{"formula": "defect chalcopyrite zinc indium selenide", "xc": "r2SCANh", "calculated smallest direct gap [eV]": 2.017, "measured": "smallest direct gap = 1.82 eV (thiogallate, 300 K, optical)"}